Simulation summary

## Mg₃PbH₂ in Cmcm, #63
HISS results
shear modulus (Hill average): 27.85 GPa
Young's modulus (Hill average): 70.50 GPa
Poisson's ratio (Hill average): 0.266
longitudinal speed of sound in a polycrystal: 4.229 km/s
transverse speed of sound in a polycrystal: 2.389 km/s
elastic Debye temperature: 314.0 K

## ScAsS in P4/nmm, #129
GGA-PBEsol results
shear modulus (Hill average): 52.96 GPa
Young's modulus (Hill average): 135.6 GPa
elastic constant C11: 195.9 GPa
elastic constant C12: 89.59 GPa
elastic constant C13: 42.11 GPa
elastic constant C33: 192.3 GPa